[r2SCAN meta-GGA] Cs₃RbPb₂Ge₂ (C2, no. 5): ρ_calc = 4.79 g/cm³, formation energy with respect to competing phases = 23 meV per atom, cohesive energy (E_coh) = 2.35 eV per atom
[r2SCAN+D4] CuS (R-3m): ρ_calc = 4.57 g/cm³, formation energy with respect to competing phases = 130 meV per atom, D(E_F) = 0.95 per eV per atom [measured: CuS (P63/mmc): density 4.671 g/cm³]